Experimentally, PtO2 (phase not stated) has a formation enthalpy of -134 kJ/mol, or -0.464 eV/atom (298 K). PtO2 [R-3m] was studied in rVV10, where its heat of formation equals -0.60 eV/atom.
Within RPA@PBEsol, chromium monocarbide (CrC) [Cmcm] (remark: doubtful: it includes the strain energy of another functional's geometry) is found to have a heat of formation of 0.33 eV/atom.